{"compound": "W2SnMoS8", "space_group": "Pmm2", "method": "PET-MAD-S 1.6 (machine-learned potential)", "remark": "doubtful: it includes the strain energy of another functional's geometry", "WMoS4–WSnS4 mixing energy (P-6m2 endmembers as reference) [meV per atom]": 87.45}